Simulation summary

trigonal barium metatantalate (BaTa2O6) [P-31m, no. 162], under biaxial strain of +3% in the (11-20) plane, other dimensions fixed by GGA-PBEsol => E(ε) − E(0) 16.75 meV per atom, average in-plane stress (tensile positive) 5.423 GPa
orthorhombic ordered Sn0.5Si0.125Ge0.375 [Pmm2, no. 25], shear strain of +2.25% between the [001] and [100] directions by mBEEF => DOS within ~0.2 eV of EF 0.064 states/eV per atom
orthorhombic Zr2Ni2Ga [Cmmm, no. 65] by GGA-PBEsol => polycrystalline P-wave velocity 5.095 km/s, transverse acoustic velocity vT in polycrystalline form 2.604 km/s, Debye temperature from elastic constants 345.4 K
cubic Ba2MgSeO6 [Fm-3m, no. 225] by GGA-PBEsol => formation energy -2.1 eV per atom